{"compound": "bare Mo(110) versus amorphous Si3N4 with 4.3 F and 4.3 NH per nm²", "system": "initial uptake of MoCl5 after the inhibitor aniline (100 Pa; a layer with a one-molecule gap in each cell wherever it stays), precursor at 10 Pa", "method": "transition-state theory on optB88-vdW//r²SCAN+rVV10 (no better than guessing on published processes)", "remark": "r2SCAN+rVV10 missed its lab check on sticking probabilities; first steps on ideal surfaces, not a film's selectivity; one patch of a glass that a learned potential made; the limits are for a further step that takes 1 s or no time; the slab has a lower form; this approach missed its lab check on selectivity; uptake on Mo(110) may be too high", "lower limit of log10 of the uptake rate on Mo(110) over that on fluorinated Si3N4 (250 °C)": 0.2, "lower limit of log10 of the uptake rate on Mo(110) over that on fluorinated Si3N4 (400 °C)": 0.8, "lower limit of log10 of the uptake rate on Mo(110) over that on fluorinated Si3N4 (550 °C)": 1.4, "upper limit of log10 of the uptake rate on Mo(110) over that on fluorinated Si3N4 (250 °C)": 3.1, "upper limit of log10 of the uptake rate on Mo(110) over that on fluorinated Si3N4 (400 °C)": 3.4, "upper limit of log10 of the uptake rate on Mo(110) over that on fluorinated Si3N4 (550 °C)": 3.5}